Simulation summary

[HSE06 hybrid DFT] GeTe, sheet: E_vac − E_VBM = 4.4 eV
[DFT (PBEsol)] ordered Ta0.5Nb0.5Co2 [P-6m2], FM: mean atomic volume = 12 A^3/atom